DFT results

formula & system & method & remark & electronic energy of the singlet state with respect to the quintet state [eV] \\
\hline
gaseous WCl(NH2) & name: amidochlorotungsten & r2SCAN-D4//ωB97X-D3(BJ) & the singlet is spin-contaminated, so the true gap may differ much; a ground state's spin is unsure & 0.54 \\
gaseous Ru(acac)⁻ & quintet, anion of: (acetylacetonato)ruthenium & B2GP-PLYP-D3(BJ)//ωB97X-D3(BJ) & the singlet is spin-contaminated, so the true gap may differ much & 0.45 \\
gaseous W(NO)⁺ & quintet, cation of: nitrosyltungsten & B2GP-PLYP-D3(BJ)//ωB97X-D3(BJ) & the singlet is spin-contaminated, so the true gap may differ much; a ground state's spin is unsure; spin-contaminated & -0.27 \\
gaseous Mo(O)H⁻ & quintet, anion of: hydridooxomolybdenum & PBE0-D3(BJ)//ωB97X-D3(BJ) & the singlet is spin-contaminated, so the true gap may differ much; a ground state's spin is unsure & 0.47 \\
gaseous MoCp(CO)⁻ & quintet, anion of: carbonyl(cyclopentadienyl)molybdenum & ωB97M-V//ωB97X-D3(BJ) & the singlet is spin-contaminated, so the true gap may differ much; a ground state's spin is unsure & 0.15 \\